TASK run on (V_O + N) near the interface of GaN(1-100) with overlying SiO2, in the amorphous SiO2, 0.7 Å away from interface 1 (remark: one site in one model; includes a wider rearrangement of the stack; the same calculation in HSE06 missed its lab check) finished: (0/-1) charge transition level above the VBM of GaN = 1.11 eV
TASK run on S on N's site with added H near the interface of Al2O3 on GaN(0001), in the GaN, 4.1 Å away from interface 1 with Al2O3, gallium face (0001) (remark: one site in one model; a metastable level in HSE06; the same calculation in HSE06 missed its lab check) finished: (+1/0) charge transition level above the VBM of GaN = 0.90 eV
r²SCAN run on an O vacancy near the interface of Al2SiO5 on GaN(0001), 3.7 Å into the amorphous Al2SiO5 from interface 2, the N face, (000-1), of GaN against Al2SiO5, at a site bonded to 1 Al + 1 Si (remark: one site in one model; a metastable level in HSE06; includes a wider rearrangement of the stack; not converged with the cell's size; the same calculation in HSE06 missed its lab check) finished: (+1/0) charge transition level above the VBM of GaN = 2.26 eV
HSE run on a Ga dangling bond (backed by three N) with added H near the interface of Si3N4 on the polar faces of GaN, 0.6 Å into the GaN from interface 1, the Ga face, (0001), of GaN against Si3N4 (remark: one site in one model; a metastable level; a lower structure may be missing; the passivant doesn't stay bonded at the defect; a form with H as a separate proton is probably lower; the defect moves or rebonds away from this site; this method missed its lab check) finished: (-1/-2) charge transition level above the VBM of GaN = 1.20 eV
HSE run on interstitial H near the HfO2/GaN(0001) interface, 1.1 Å into the amorphous HfO2 from interface 1, the Ga face, (0001), of GaN against HfO2, bonded to 1 O at charge +1, bonded to 1 Ga + 1 Hf at charge -1 (remark: one site in one model; one charge is only metastable; the glass itself may hold the carrier; its depth differs with its charge; this method missed its lab check) finished: (+1/-1) charge transition level above the VBM of GaN = 3.51 eV, depth of the (+1/-1) level below the GaN conduction band minimum = -0.30 eV, (+1/-1) charge transition level above the VBM of amorphous HfO2 = 4.50 eV, trap level (+1/-1) below EC of a-HfO2 = 1.05 eV